Simulation summary

PBEsol+SOC predicts that monoclinic K<sub>2</sub>OsBr<sub>6</sub> (space group C2/m) has a magnetic moment of 0.2 Bohr magnetons per atom.
DFT-HSE06 predicts that the (100) facet of monoclinic CoTi<sub>2</sub>S<sub>4</sub> (space group C2/m) (d<sub>slab</sub> = 16.4 Å) has a magnetic moment of 0.3 Bohr magnetons per atom.
DFT-r2SCAN predicts that rhombohedral Co<sub>2</sub>Al<sub>3</sub> (space group R-3m) has a magnetic moment of 0.4 Bohr magnetons per atom.
HISS gives a sheet of PbMnBr4 (space group P2/m) (3 layers) a magnetic moment of 0.8 Bohr magnetons per atom.
DFT (LDA) predicts that a film, in (001) orientation, of Pd<sub>2</sub>Ni (parent-cubic {110} orientation, thickness of about 12 Å, with replacement of the outermost palladium by rhodium) has a magnetic moment of 0.6 Bohr magnetons per atom.
PBEsol+SOC predicts that MgNi3 (space group P63/mmc) has a magnetic moment of 0.3 Bohr magnetons per atom.
DFT-PBEsol gives the (110) facet of tetragonal Co<sub>4</sub>PtNi<sub>4</sub> (space group I4/mmm) (d<sub>slab</sub> = 15.9 Å) a magnetic moment of 1.1 Bohr magnetons per atom.
DFT-PBEsol predicts that the (100) surface of FeSO4 (space group Pmn21) (8.9 Å film) (remark: not the ground state) has a magnetic moment of 0.7 Bohr magnetons per atom.
optB86b-vdW+SOC gives cubic CoV (space group Pm-3m) a magnetic moment of 0.9 Bohr magnetons per atom.
DFT-HSE06 predicts that monoclinic Fe<sub>2</sub>IrRh<sub>3</sub>Pt<sub>3</sub> (space group Cm) (remark: not the ground state) has a magnetic moment of 1.2 Bohr magnetons per atom.
DFT-HSE06 predicts that a (001) film of Pd4Au3 (about 10 Å thick ({110} on the underlying cubic axes), with Ni for the outermost Pd) has a magnetic moment of 0.3 Bohr magnetons per atom.
r2SCAN+rVV10 predicts that the (10-11) facet of rhombohedral Co<sub>3</sub>Al<sub>4</sub> (space group R-3m) (d<sub>slab</sub> = 6.8 Å) has a magnetic moment of 0.3 Bohr magnetons per atom.
BEEF-vdW predicts that the (010) facet of orthorhombic Co<sub>2</sub>Pt<sub>6</sub>Ni (space group Fmmm) (d<sub>slab</sub> = 16.8 Å) has a magnetic moment of 0.8 Bohr magnetons per atom.
DFT (LDA) gives the (100) facet of tetragonal Y<sub>3</sub>Fe<sub>2</sub>B<sub>2</sub>N<sub>3</sub> (space group I4/mmm) (d<sub>slab</sub> = 6.8 Å) a magnetic moment of 0.3 Bohr magnetons per atom.
HSE06+D3(BJ) predicts that monoclinic PdV<sub>2</sub>Te<sub>6</sub> (space group C2/m) has a magnetic moment of 0.4 Bohr magnetons per atom.
DFT-r2SCAN gives the (110) facet of tetragonal HfTa<sub>2</sub>Mn<sub>3</sub> (space group P4/mmm) (d<sub>slab</sub> = 4.3 Å) a magnetic moment of 1.0 Bohr magnetons per atom.
HLE17 gives monoclinic FePt<sub>2</sub>Ni (space group C2/m) a magnetic moment of 1.2 Bohr magnetons per atom.
DFT-HSE06 predicts that the (10-10) facet of trigonal CoPt<sub>2</sub>Ni<sub>3</sub> (space group P-3m1) (d<sub>slab</sub> = 6.8 Å) (remark: doubtful: the run may have ended in a false, metastable or unconverged electronic or spin state) has a magnetic moment of 1.0 Bohr magnetons per atom.
DFT (LDA) gives the (100) facet of tetragonal ZrMnPt<sub>2</sub> (space group I4/mmm) (d<sub>slab</sub> = 10.0 Å) a magnetic moment of 1.0 Bohr magnetons per atom.
DFT-r2SCAN predicts that tetragonal Ni2NdSb2 (space group P4/nmm, #129) has a magnetic moment of 0.7 Bohr magnetons per atom.
DFT-PBEsol gives cubic Rh<sub>4</sub>Co<sub>4</sub>Hg<sub>4</sub>Al<sub>3</sub>Ga (space group P-43m) a magnetic moment of 0.0 Bohr magnetons per atom.
DFT-r2SCAN gives the (100) facet of tetragonal Pt<sub>2</sub>Ni (space group I4/mmm) (d<sub>slab</sub> = 6.8 Å) a magnetic moment of 0.6 Bohr magnetons per atom.
HISS gives the (100) facet of orthorhombic WV<sub>2</sub>IrO<sub>8</sub> (space group Imm2) (d<sub>slab</sub> = 9.8 Å) a magnetic moment of 0.2 Bohr magnetons per atom.
DFT-HSE06 predicts that the (010) facet of orthorhombic Mn<sub>2</sub>ZrWO<sub>8</sub> (space group Cmmm) (d<sub>slab</sub> = 3.5 Å) (remark: not the ground state) has a magnetic moment of 0.7 Bohr magnetons per atom.